{"compound": "Fr₂ZnTe₂", "space_group": "Ibam", "method": "DFT (PBEsol)", "CBM effective mass [m_0]": 0.18}
{"compound": "ordered AlAs₀.₂₅Sb₀.₇₅", "space_group": "R3m", "method": "DFT (LDA)", "CBM effective mass [m_0]": 0.09}
{"compound": "MgCd₂Hg₂Se₅", "space_group": "I-4m2", "method": "r²SCAN+rVV10+SOC", "CBM effective mass [m_0]": 0.06}
{"compound": "ordered AgCl₀.₇₅Br₀.₂₅", "space_group": "I-42m", "method": "GFN1-xTB (tight binding)", "CBM effective mass [m_0]": 0.86}
{"compound": "Mg₂Hg₂Se₃Te", "space_group": "P3m1", "method": "hybrid DFT (HSE06)", "CBM effective mass [m_0]": 0.09}
{"compound": "ordered Cd₀.₂₅Mg₀.₇₅O", "space_group": "R3m", "method": "PBEsol+U", "CBM effective mass [m_0]": 0.31}
{"compound": "KRbLaYTeS₃", "space_group": "Pm", "method": "DFT (LDA)", "remark": "doubtful", "CBM effective mass [m_0]": 0.48}
{"compound": "BeZnTe2", "space_group": "I-42d", "method": "DFT (PBEsol)", "CBM effective mass [m_0]": 0.34}
{"compound": "CuC2N3", "space_group": "Cmcm", "method": "optB88-vdW", "CBM effective mass [m_0]": 0.39}
{"compound": "BeZn₂S₃", "space_group": "Imm2", "method": "TASK", "remark": "doubtful", "CBM effective mass [m_0]": 0.42}
{"compound": "ZrRhAs", "space_group": "F-43m", "method": "mBEEF", "remark": "doubtful", "CBM effective mass [m_0]": 2.67}
{"compound": "Na₂ZnSnCl₆", "space_group": "R3", "method": "DFT (r2SCAN)", "CBM effective mass [m_0]": 0.73}
{"compound": "Zn₇S₄Se₃", "space_group": "R3m", "method": "AK13", "CBM effective mass [m_0]": 0.27}
{"compound": "ordered Hf₀.₂₅Zr₀.₇₅I₂", "space_group": "R3m", "method": "rev-vdW-DF2", "CBM effective mass [m_0]": 0.50}
{"compound": "Ga₂Al₂BiSb₃", "space_group": "C2", "method": "DFT (r2SCAN)", "CBM effective mass [m_0]": 0.04}
{"compound": "Mg₂Cd₂SeS₃", "space_group": "Imm2", "method": "DFT (r2SCAN)", "remark": "doubtful", "CBM effective mass [m_0]": 0.32}